Computed values

Task: estimate the r2SCAN with HSE06 band edges result for a Ge vacancy in ordered ZnGe0.5Si0.5N2 (space group P2_1).
Answer: transition level above valence band (-1/-2) 2.87 eV, transition level below conduction band (-1/-2) 1.28 eV, transition level above valence band (-3/-4) 3.67 eV and transition level below conduction band (-3/-4) 0.49 eV